With harmonic transition-state theory on RPBE//rev-vdW-DF2, we obtain for the reaction Ir(acac)(CO)2* + O* → Ir(CH3C(O)CC(CH3)O)(CO)2* + OH* on Ir(111) precovered with 7.4 O per nm² (1.61 nm² cell, acac: acetylacetonate) (remark: the barrier may be far too high, as the path may not begin at the reactant's lowest pose; may be too fast, as any rise to the separated fragments isn't counted) a log10 of the forward rate constant in s⁻¹ (200 °C, per site at unit coverages) of -16.7, a log10 of the forward rate constant in s⁻¹ (300 °C, per site at unit coverages) of -11.8 and a log10 of the forward rate constant in s⁻¹ (400 °C, per site at unit coverages) of -8.3.

Calculations on the reaction CH3OH* → CH3* + OH* on Mo(110) precovered with 6.2 I per nm² (1.12 nm² cell) with harmonic transition-state theory on rev-vdW-DF2 (remark: this method missed its lab check on clean surfaces' barriers; only an estimate, as no saddle converged) yield a log10 of the forward rate constant in s⁻¹ (200 °C) of 3.3, a log10 of the forward rate constant in s⁻¹ (300 °C) of 5.2, a log10 of the forward rate constant in s⁻¹ (400 °C) of 6.5, a log10 of the backward rate constant in s⁻¹ (300 °C, per site at unit coverages) of -6.1 and a log10 of the reaction probability per collision from the gas (300 °C, if the layer doesn't block it) of -7.5.

Calculations on the CF<sub>3</sub>C(O)CCO* fragmentation step giving CC(CF<sub>3</sub>)O* + CO* on an Rh(100) slab with harmonic transition-state theory on optB88-vdW//rev-vdW-DF2 (remark: the same calculation in rev-vdW-DF2 missed its lab check on barriers) yield a log10 of the forward rate constant in s⁻¹ (200 °C) of 7.8, a log10 of the forward rate constant in s⁻¹ (300 °C) of 8.8, a log10 of the forward rate constant in s⁻¹ (400 °C) of 9.4 and a log10 of the backward rate constant in s⁻¹ (300 °C, per site at unit coverages) of 1.4.

With harmonic transition-state theory on rev-vdW-DF2, we obtain for the reaction RuCl4* → RuCl3* + Cl* on Ru(0001) precovered with 5.9 Cl per nm² (1.02 nm² cell) (remark: this method missed its lab check on clean surfaces' barriers; an adsorbed state may be short-lived; the barrier may be too high, as the path starts above the reactants' lowest state; only an estimate, as no saddle converged; may be too fast, as any rise to the separated fragments isn't counted) a log10 of the forward rate constant in s⁻¹ (200 °C) of 7.5, a log10 of the forward rate constant in s⁻¹ (300 °C) of 8.4 and a log10 of the forward rate constant in s⁻¹ (400 °C) of 9.1.